Simulation summary

1. 2H-MoS2 (space group P63/mmc) with Re replacing 4.17% of the Mo atoms (7.7×10²⁰ cm⁻³), ordered uncharged dopants in a bulk layered crystal, r2SCAN+rVV10-optimized lattice of the undoped material, spin-orbit effects ignored: TASK on r2SCAN+rVV10 geometries (remark: not checked against measurements) mean energy of the Re d level in the conduction band relative to the VBM 1.40 eV, lower edge of the Re d level in the conduction band relative to the VBM 1.26 eV, E_top − E_VBM for the Re d level in the conduction band 1.51 eV, filling factor of the Re d level inside the conduction band (CB) 2.0 %, Re character of the Re d level in the conduction band 28 %